DFT results

crystal & space group & method & remark & calculated lowest direct bandgap [eV] \\
\hline
Rb2Er2PaTe6 & C2/m & HSE & 4f levels left out & 2.22 \\